When hexagonal Hf3PdAl3Ge2 (space group P-62m, No. 189) is calculated with r2SCAN, the density of states at the Fermi level is 0.48 per eV per atom.

We ran r2SCAN on cubic Sr4Pd (space group Pm-3m, No. 221) and found that its density of states at the Fermi level is 0.68 per eV per atom.

When orthorhombic Y2ScRu (space group Pnma, No. 62) is calculated with r2SCAN, the density of states at the Fermi level is 0.55 per eV per atom.

When LaYRhCu (space group Amm2) is calculated with r2SCAN, the density of states at the Fermi level is 0.80 per eV per atom.

We ran r2SCAN on Pt4Cu5Ge (space group P-1) and found that its density of states at the Fermi level is 0.28 per eV per atom.

When BaLaSe2 (space group R-3m) is calculated with r²SCAN+rVV10, the density of states at the Fermi level is 0.44 per eV per atom.

When cubic NbMn4Rh (space group F-43m, No. 216) is calculated with r2SCAN, the density of states at the Fermi level is 0.58 per eV per atom.

We ran r2SCAN on tetragonal VPd12Te3 (space group P4/mmm, No. 123) and found that its density of states at the Fermi level is 0.94 per eV per atom.

We ran r2SCAN on orthorhombic La3Ga3Al2 (space group Cmcm, No. 63) and found that its density of states at the Fermi level is 0.59 per eV per atom.

We ran r2SCAN on SrPdPtSn2 (space group I-4m2) and found that its density of states at the Fermi level is 0.49 per eV per atom.

We ran r²SCAN+rVV10 on orthorhombic SrAuBi3 (space group Pmn21, No. 31) and found that its density of states at the Fermi level is 0.32 per eV per atom.

We ran r2SCAN on tetragonal CrFeAl4 (space group P4/mmm, No. 123) and found that its density of states at the Fermi level is 0.10 per eV per atom.

We ran r2SCAN on orthorhombic CaCo2AsN (space group Cmcm, No. 63) and found that its density of states at the Fermi level is 0.60 per eV per atom.

We ran r2SCAN on monoclinic PdPt2Zn (space group P21/m, No. 11) and found that its density of states at the Fermi level is 0.74 per eV per atom.

We ran r2SCAN on monoclinic CaEu2TaO6 (space group P21/c, No. 14) and found that its density of states at the Fermi level is 1.04 per eV per atom.

We ran r2SCAN on Ta4Ir5Ga (space group Pmmm) and found that its density of states at the Fermi level is 0.63 per eV per atom.

When cubic ordered InSb0.75As0.25 (space group P-43m, No. 215) is calculated with r²SCAN+rVV10, the density of states at the Fermi level is 0.002 per eV per atom.

We ran r²SCAN+rVV10 on monoclinic SrPtAuBi2 (space group P21/m, No. 11) and found that its density of states at the Fermi level is 0.32 per eV per atom.

We ran r2SCAN on MgTi3Zn6 (space group P21/m) and found that its density of states at the Fermi level is 0.35 per eV per atom.

We ran r2SCAN on tetragonal FeCoGaAl (space group I-4m2, No. 119) and found that its density of states at the Fermi level is 0.25 per eV per atom.

When cubic TiRhIrIn (space group F-43m, No. 216) is calculated with r2SCAN, the density of states at the Fermi level is 0.51 per eV per atom.

We ran r²SCAN+rVV10 on monoclinic La4BiTe2Se (space group P2/m, No. 10) and found that its density of states at the Fermi level is 0.51 per eV per atom.

When monoclinic UCI (space group C2/m, No. 12) is calculated with r²SCAN+rVV10, the density of states at the Fermi level is 0.29 per eV per atom.

We ran r2SCAN on RhPdSb (space group P4/nmm) and found that its density of states at the Fermi level is 0.16 per eV per atom.